Relaxed structures from a DFT study of these cases:
- H2 adsorbed on hydroxylated monoclinic ZrO2(-111), with 4.5 bridging OH per nm², carrying the product of O-H* + MoO2(acac)2 → O-MoO2(acac)* + Hacac
- the reaction MoO2(acac)* + H2 → MoHO(OH)(acac)* on hydroxylated monoclinic ZrO2(-111), with 4.5 bridging OH per nm², carrying the product of O-H* + MoO2(acac)2 → O-MoO2(acac)* + Hacac
- the reaction MoO2(acac)* + H2 → MoHO2* + Hacac on hydroxylated monoclinic ZrO2(-111), with 4.5 bridging OH per nm², carrying the product of O-H* + MoO2(acac)2 → O-MoO2(acac)* + Hacac
- the reaction MoO2(acac)* + H2 → (MoO2(acac)·H2)* (with its H-H bond parted) on hydroxylated monoclinic ZrO2(-111), with 4.5 bridging OH per nm², carrying the product of O-H* + MoO2(acac)2 → O-MoO2(acac)* + Hacac

They can include metastable forms and reference structures, such as a clean host or a free molecule. Learned potentials proposed many of the starting structures, and made any amorphous part.

A slab (C5H20MoO82Zr36), relaxed in r2SCAN+rVV10 with the first 45 atoms held:
144
Lattice="11.9703 0 0 -4.9808 11.1149 0 0 0 30" pbc="T T F"
H 0.136 2.003 6.001
H 6.455 5.707 6.001
H 0.808 9.414 6
H 7.439 2.71 6.131
H 1.79 6.416 6.131
H -3.862 10.115 6.135
O -0.314 2.757 6.399
O 6.005 6.461 6.4
O 0.357 10.167 6.4
O 7.946 3.331 6.665
O 2.297 7.037 6.664
O -3.355 10.739 6.665
O 10.665 0.424 7.316
O 5.014 4.129 7.315
O -0.636 7.834 7.316
O 4.15 0.677 7.63
O 8.146 0.699 7.563
Zr 9.684 2.355 7.648
O -1.501 4.382 7.631
O 2.496 4.404 7.561
Zr 4.033 6.059 7.648
O -3.154 8.109 7.562
O 4.819 8.087 7.63
Zr -1.617 9.764 7.648
Zr 3.741 2.632 8.046
Zr -1.91 6.337 8.046
Zr 4.411 10.042 8.046
Zr 6.226 0.108 8.101
Zr 0.575 3.813 8.1
Zr 6.894 7.518 8.101
O 1.75 2.014 8.175
O 8.07 5.719 8.178
O 2.42 9.424 8.178
Zr 0.501 0.4 8.405
Zr 6.821 4.106 8.405
Zr 1.17 7.811 8.405
O 5.89 2.14 8.743
O 0.24 5.845 8.743
O 6.559 9.55 8.743
O -0.659 2.231 9.026
O 5.661 5.936 9.027
O 0.01 9.641 9.027
O 8.57 3.07 9.241
O 2.919 6.775 9.241
O -2.731 10.48 9.24
O 3.797 3.005 9.983
O -1.86 6.705 9.988
O 4.469 10.428 9.991
O 6.692 0.194 10.322
O 1.023 3.9 10.309
O 7.351 7.596 10.328
O 0.239 0.317 10.544
O 6.571 4.017 10.547
O 0.911 7.726 10.544
Zr 5.559 2.027 10.839
Zr -0.091 5.738 10.841
Zr 6.221 9.447 10.867
O 4.25 0.468 11.026
O -1.409 4.17 11.049
O 4.918 7.87 11.028
Zr -0.271 2.335 11.168
Zr 6.039 6.038 11.174
Zr 0.391 9.749 11.165
Zr 8.625 3.551 11.28
Zr 2.969 7.258 11.258
Zr -2.683 10.966 11.253
O 4.086 5.435 11.392
O -1.566 9.135 11.403
O 9.745 1.734 11.452
Zr 8.453 0.139 11.599
Zr 2.774 3.87 11.571
Zr -2.881 7.57 11.583
O 1.792 1.875 11.861
O 8.099 5.559 11.914
O 2.455 9.285 11.89
O 7.297 1.987 12.118
O 1.643 5.696 12.1
O -3.998 9.411 12.107
O 4.565 2.944 12.418
O -1.105 6.613 12.433
O 5.213 10.289 12.46
O -0.19 2.834 13.185
O 6.076 6.477 13.211
O 0.422 10.181 13.183
O 3.318 7.323 13.385
O -2.318 11.074 13.392
O 8.939 3.646 13.511
O 8.135 0.05 13.719
O 2.456 3.752 13.665
O -3.22 7.468 13.679
Zr 1.533 1.774 14.019
Zr 2.173 9.178 14.02
Zr 7.824 5.477 14.063
O 0.246 0.176 14.252
Zr 7.656 2.031 14.289
Zr 2.14 5.792 14.319
O 0.937 7.601 14.322
Zr -3.557 9.499 14.314
Zr 4.56 3.248 14.371
Zr -1.072 7.01 14.367
O 6.594 3.843 14.473
Zr 5.276 10.625 14.485
O 5.719 1.431 14.586
Zr -1.21 3.7 14.768
O 0.178 5.246 14.772
O 4.178 5.215 14.797
Zr 4.957 7.222 14.805
O -1.486 8.941 14.813
O 6.496 8.885 14.816
Zr -0.697 10.954 14.769
O 9.792 1.646 14.902
O 3.307 1.764 15.141
O -2.34 5.516 15.111
O 3.976 9.097 15.055
O 0.507 2.643 15.667
O 6.702 6.299 15.772
O 1.085 10.063 15.752
O 2.998 6.819 16.043
O -2.699 10.553 16.039
H 1.612 10.749 16.188
H 7.204 6.884 16.347
H 1.818 0.207 16.389
H 2.549 7.583 16.423
O 7.777 1.592 16.467
H 0.448 2.389 16.596
O 10.033 3.279 16.742
O 5.189 11.056 16.653
Mo 9.501 1.571 16.935
H 5.285 8.579 17.451
H 5.205 7.887 17.722
O -0.603 1.626 18.135
H -3.478 10.949 18.693
O 8.819 1.173 18.819
C -0.303 0.853 19.088
H 1.717 1.535 19.104
C 1.153 0.636 19.352
C 9.344 0.462 19.76
C 10.7 0.216 19.889
H 2.683 10.374 20.221
H 1.347 0.338 20.381
H 6.055 10.709 20.706
C 3.38 11.033 20.744
H 7.771 0.742 21.152
H 3.861 10.488 21.552

A slab (C5H18MoO82Zr36), relaxed in r2SCAN+rVV10 with the first 45 atoms held:
142
Lattice="11.9703 0 0 -4.9808 11.1149 0 0 0 30" pbc="T T F"
H 0.136 2.003 6.001
H 6.455 5.707 6.001
H 0.808 9.414 6
H 7.439 2.71 6.131
H 1.79 6.416 6.131
H -3.862 10.115 6.135
O -0.314 2.757 6.399
O 6.005 6.461 6.4
O 0.357 10.167 6.4
O 7.946 3.331 6.665
O 2.297 7.037 6.664
O -3.355 10.739 6.665
O 10.665 0.424 7.316
O 5.014 4.129 7.315
O -0.636 7.834 7.316
O 4.15 0.677 7.63
O 8.146 0.699 7.563
Zr 9.684 2.355 7.648
O -1.501 4.382 7.631
O 2.496 4.404 7.561
Zr 4.033 6.059 7.648
O -3.154 8.109 7.562
O 4.819 8.087 7.63
Zr -1.617 9.764 7.648
Zr 3.741 2.632 8.046
Zr -1.91 6.337 8.046
Zr 4.411 10.042 8.046
Zr 6.226 0.108 8.101
Zr 0.575 3.813 8.1
Zr 6.894 7.518 8.101
O 1.75 2.014 8.175
O 8.07 5.719 8.178
O 2.42 9.424 8.178
Zr 0.501 0.4 8.405
Zr 6.821 4.106 8.405
Zr 1.17 7.811 8.405
O 5.89 2.14 8.743
O 0.24 5.845 8.743
O 6.559 9.55 8.743
O -0.659 2.231 9.026
O 5.661 5.936 9.027
O 0.01 9.641 9.027
O 8.57 3.07 9.241
O 2.919 6.775 9.241
O -2.731 10.48 9.24
O 3.797 3.005 9.982
O -1.86 6.705 9.989
O 4.469 10.429 9.991
O 6.692 0.194 10.322
O 1.023 3.9 10.309
O 7.352 7.596 10.328
O 0.239 0.316 10.545
O 6.572 4.017 10.546
O 0.911 7.726 10.544
Zr 5.56 2.027 10.839
Zr -0.091 5.738 10.842
Zr 6.22 9.447 10.868
O 4.25 0.468 11.027
O -1.409 4.17 11.05
O 4.918 7.87 11.026
Zr -0.271 2.335 11.168
Zr 6.039 6.037 11.17
Zr 0.391 9.749 11.165
Zr 8.625 3.551 11.28
Zr 2.969 7.259 11.257
Zr -2.683 10.965 11.253
O 4.085 5.435 11.392
O -1.567 9.135 11.403
O 9.745 1.733 11.453
Zr 8.454 0.138 11.601
Zr 2.774 3.87 11.571
Zr -2.881 7.569 11.584
O 1.792 1.874 11.861
O 8.1 5.558 11.914
O 2.455 9.285 11.891
O 7.297 1.986 12.118
O 1.643 5.697 12.101
O -3.998 9.411 12.108
O 4.565 2.944 12.418
O -1.105 6.614 12.434
O 5.212 10.288 12.464
O -0.19 2.832 13.185
O 6.079 6.479 13.205
O 0.422 10.179 13.184
O 3.314 7.325 13.382
O -2.319 11.074 13.392
O 8.938 3.647 13.511
O 8.135 0.049 13.722
O 2.455 3.751 13.665
O -3.221 7.468 13.68
Zr 1.533 1.774 14.019
Zr 2.173 9.179 14.021
Zr 7.823 5.478 14.063
O 0.245 0.175 14.255
Zr 7.657 2.032 14.29
Zr 2.14 5.792 14.319
O 0.938 7.601 14.329
Zr -3.557 9.5 14.316
Zr 4.56 3.247 14.37
Zr -1.071 7.009 14.368
O 6.594 3.845 14.477
Zr 5.275 10.626 14.491
O 5.719 1.431 14.583
Zr -1.211 3.699 14.767
O 0.179 5.245 14.772
O 4.179 5.215 14.786
Zr 4.956 7.222 14.791
O -1.487 8.941 14.812
O 6.497 8.885 14.822
Zr -0.697 10.954 14.769
O 9.79 1.649 14.902
O 3.307 1.764 15.141
O -2.34 5.516 15.11
O 3.977 9.095 15.06
O 0.506 2.643 15.666
O 6.693 6.307 15.776
O 1.085 10.065 15.753
O 3.013 6.82 16.043
O -2.696 10.554 16.04
H 1.611 10.75 16.19
H 7.204 6.907 16.328
H 1.823 0.208 16.392
H 2.563 7.585 16.42
O 7.774 1.597 16.466
H 0.45 2.391 16.596
O 10.035 3.282 16.74
O 5.181 11.065 16.658
Mo 9.496 1.577 16.939
O -0.607 1.632 18.139
H -3.498 10.956 18.695
O 8.814 1.206 18.826
C -0.311 0.872 19.103
H 1.715 1.537 19.115
C 1.144 0.642 19.362
C 9.334 0.513 19.783
C 10.688 0.263 19.92
H 2.665 10.446 20.265
H 1.341 0.337 20.387
H 6.039 10.771 20.75
C 3.365 11.11 20.776
H 7.761 0.83 21.168
H 3.842 10.578 21.596
